According to HSE06 (partly with r²SCAN force constants) + T-matrix and Boltzmann transport, substitutional Li on the Al site (Li_Al) in wurtzite AlN (charge state -2, free-carrier scattering neglected, defect concentration 1 × 10²⁰ cm⁻³, directionally averaged) (remark: the same calculation in r2SCAN missed its lab check on dopants that give free carriers) has a κ_lat at 300 K with the defects modeled as pure mass disorder of 282 W m-1 K-1.

At the HSE06 (partly with r²SCAN force constants) + T-matrix and Boltzmann transport level, substitutional Sb on the Al site (Sb_Al) in sapphire (Al2O3) (defect conc. 1E20/cm³, charge 0) (remark: the same calculation in r2SCAN missed its lab check; may not be converged in the phonon mesh) shows a phonon thermal conductivity normal to the c-axis at 300 K of 25.2 W m-1 K-1 and a phonon thermal conductivity parallel to the c-axis at T = 300 K of 26.0 W m-1 K-1.